{"formula": "Cs₃TbY₂S₆", "sg": "C2/m", "xc": "r2SCAN+rVV10 shifted to the HSE06 gap", "refractive index at 589 nm normal to the ab plane": 2.22, "real part of the refractive index for E ∥ a at 589 nm": 2.29, "b-axis refractive index at 589 nm": 2.29}
{"formula": "RbTlGa₂I₄", "sg": "P2/m", "xc": "r2SCAN+rVV10 shifted to the HSE06 gap", "n(589 nm) nearly ⊥ ab": 2.52, "refractive index at 589 nm for light polarized at 6° to a": 2.53, "b-axis refractive index at 589 nm": 2.54}
{"formula": "CeSbO4Cl", "sg": "C2/m", "xc": "r2SCAN shifted to the HSE06 gap", "n(589 nm) at 5° from c": 2.07, "b-axis refractive index at 589 nm": 2.15, "refractive index n for 589 nm light polarised nearly normal to the b–c plane": 2.22}
{"formula": "PbInCl₃", "sg": "R3̄", "xc": "r2SCAN+rVV10 shifted to the HSE06 gap", "n⊥c (λ = 589 nm)": 2.23, "index of refraction for c-polarized light (589 nm)": 2.38}
{"formula": "Rb2CaZn2O4", "sg": "C2/m", "xc": "r2SCAN shifted to the HSE06 gap", "n(589 nm) nearly ⊥ ab": 1.80, "b-axis refractive index at 589 nm": 1.85, "refractive index at 589 nm for light polarized at 8° to a": 1.86}
{"formula": "YScO₃", "sg": "Ibca", "xc": "r2SCAN shifted to the HSE06 gap", "real part of the refractive index for E ∥ a at 589 nm": 1.97, "b-axis refractive index at 589 nm": 1.98, "index of refraction for c-polarized light (589 nm)": 1.97}
{"formula": "Cs2GeI2Br2", "sg": "I4/mmm", "xc": "r2SCAN+rVV10 shifted to the HSE06 gap", "n⊥c (λ = 589 nm)": 2.48, "index of refraction for c-polarized light (589 nm)": 2.28}
{"formula": "LiCrHfS₄", "sg": "Imma", "xc": "r2SCAN shifted to the HSE06 gap", "real part of the refractive index for E ∥ a at 589 nm": 2.95, "b-axis refractive index at 589 nm": 3.11, "index of refraction for c-polarized light (589 nm)": 2.95}
{"formula": "Cr₂WF₈", "sg": "P1̄", "xc": "r2SCAN+U shifted to the HSE06 gap", "refractive index at 589 nm for light polarized at 22° to a": 1.60, "n(589 nm) at 21° from c": 1.69, "principal refractive index at 589 nm (32° from b)": 1.77}
{"formula": "Ba₃W₂O₉", "sg": "R3̄m", "xc": "r2SCAN shifted to the HSE06 gap", "n⊥c (λ = 589 nm)": 2.24, "index of refraction for c-polarized light (589 nm)": 2.12}
{"formula": "Rb₃Cd₂CrCl₉", "sg": "C2/m", "xc": "r2SCAN+U+rVV10 shifted to the HSE06 gap", "n(589 nm) nearly ⊥ ab": 1.80, "b-axis refractive index at 589 nm": 1.81, "refractive index at 589 nm for light polarized at 7° to a": 2.00}
{"formula": "Ba₃(BO₃)₂", "sg": "Pnnm", "xc": "r2SCAN shifted to the HSE06 gap", "real part of the refractive index for E ∥ a at 589 nm": 1.74, "b-axis refractive index at 589 nm": 1.72, "index of refraction for c-polarized light (589 nm)": 1.74, "observed": "Ba3(BO3)2 (phase not stated): refractive index = 1.756 (at 589 nm, least principal value)"}
{"formula": "ordered CdTe₀.₈Se₀.₂", "sg": "P3m1", "xc": "r2SCAN+rVV10 shifted to the HSE06 gap", "n⊥c (λ = 589 nm)": 2.89, "index of refraction for c-polarized light (589 nm)": 2.88}
{"formula": "WP₂O₇", "sg": "P2₁", "xc": "r2SCAN+U shifted to the HSE06 gap", "n(589 nm) at 30° from c": 1.79, "b-axis refractive index at 589 nm": 1.97, "refractive index at 589 nm for light polarized at 14° to a": 2.08}
{"formula": "Zr(HPO₄)₂·H₂O", "sg": "P2₁/c", "xc": "r2SCAN+rVV10 shifted to the HSE06 gap", "refractive index at 589 nm normal to the ab plane": 1.63, "real part of the refractive index for E ∥ a at 589 nm": 1.66, "b-axis refractive index at 589 nm": 1.66}
{"formula": "Cs₂K₂HgBi₂", "sg": "R3̄m", "xc": "r2SCAN+rVV10 shifted to the HSE06 gap", "n⊥c (λ = 589 nm)": 2.71, "index of refraction for c-polarized light (589 nm)": 5.15}
{"formula": "AgPbBiCl₆", "sg": "P3̄1c", "xc": "r2SCAN shifted to the HSE06 gap + spin-orbit coupling", "n⊥c (λ = 589 nm)": 2.29, "index of refraction for c-polarized light (589 nm)": 2.28}
{"formula": "C10H12Cl2O4", "sg": "P21/c", "xc": "r2SCAN+rVV10 shifted to the HSE06 gap", "n(589 nm) at 37° from c": 1.56, "b-axis refractive index at 589 nm": 1.74, "refractive index at 589 nm for light polarized at 45° to a": 2.11}
{"formula": "MnSb₂O₆Se", "sg": "C2/c", "xc": "r2SCAN+U shifted to the HSE06 gap", "b-axis refractive index at 589 nm": 2.11, "refractive index at 589 nm for light polarized at 49° to a": 2.21, "n(589 nm) at 36° from c": 2.23}
{"formula": "BiMgPaO₆", "sg": "P312", "xc": "r2SCAN shifted to the HSE06 gap", "n⊥c (λ = 589 nm)": 2.19, "index of refraction for c-polarized light (589 nm)": 2.16}
{"formula": "ordered Mg₀.₅Cd₀.₂₅Zn₀.₂₅Se", "sg": "I4̄2m", "xc": "r2SCAN+rVV10 shifted to the HSE06 gap", "n⊥c (λ = 589 nm)": 2.41, "index of refraction for c-polarized light (589 nm)": 2.39}
{"formula": "LuZn₃As₃", "sg": "P6₃/mmc", "xc": "r2SCAN shifted to the HSE06 gap", "n⊥c (λ = 589 nm)": 4.48, "index of refraction for c-polarized light (589 nm)": 4.40}
{"formula": "NH₄RbSO₄", "sg": "Pnma", "xc": "r2SCAN shifted to the HSE06 gap", "real part of the refractive index for E ∥ a at 589 nm": 1.56, "b-axis refractive index at 589 nm": 1.54, "index of refraction for c-polarized light (589 nm)": 1.54}
{"formula": "BaLaAuTeS2", "sg": "Cmcm", "xc": "r2SCAN+rVV10 shifted to the HSE06 gap", "real part of the refractive index for E ∥ a at 589 nm": 2.96, "b-axis refractive index at 589 nm": 2.83, "index of refraction for c-polarized light (589 nm)": 2.86}
{"formula": "Li₄Er₃TmS₈", "sg": "R3̄m", "xc": "r2SCAN shifted to the HSE06 gap", "n⊥c (λ = 589 nm)": 2.47, "index of refraction for c-polarized light (589 nm)": 2.35}
{"formula": "Y₂NpPuO₈", "sg": "Pmmm", "xc": "r2SCAN shifted to the HSE06 gap", "real part of the refractive index for E ∥ a at 589 nm": 4.49, "b-axis refractive index at 589 nm": 2.46, "index of refraction for c-polarized light (589 nm)": 4.57}
{"formula": "C₁₃H₈Br₂ClN₃O₂", "sg": "P1̄", "xc": "r2SCAN+rVV10 shifted to the HSE06 gap", "principal refractive index at 589 nm (29° from b)": 1.58, "refractive index at 589 nm for light polarized at 36° to a": 2.05, "n(589 nm) at 5° from c": 2.35}
{"formula": "Sr2YBiO6", "sg": "C2/m", "xc": "r2SCAN shifted to the HSE06 gap", "b-axis refractive index at 589 nm": 2.01, "refractive index n for 589 nm light polarised nearly normal to the b–c plane": 2.02, "n(589 nm) at 9° from c": 2.03}
{"formula": "Ni₃(PO₄)₂", "sg": "P2₁/c", "xc": "r2SCAN+U shifted to the HSE06 gap", "b-axis refractive index at 589 nm": 1.77, "refractive index at 589 nm normal to the ab plane": 1.78, "real part of the refractive index for E ∥ a at 589 nm": 1.79}
{"formula": "Ti₂Ni₂AlBi", "sg": "I4̄2d", "xc": "r2SCAN shifted to the HSE06 gap", "n⊥c (λ = 589 nm)": 4.77, "index of refraction for c-polarized light (589 nm)": 4.17}
{"formula": "KMn(CO₃)F", "sg": "P6̄c2", "xc": "r2SCAN+U shifted to the HSE06 gap", "n⊥c (λ = 589 nm)": 1.62, "index of refraction for c-polarized light (589 nm)": 1.50}
{"formula": "CaSn₂S₄", "sg": "Ama2", "xc": "r2SCAN+rVV10 shifted to the HSE06 gap", "real part of the refractive index for E ∥ a at 589 nm": 3.29, "b-axis refractive index at 589 nm": 3.07, "index of refraction for c-polarized light (589 nm)": 3.43}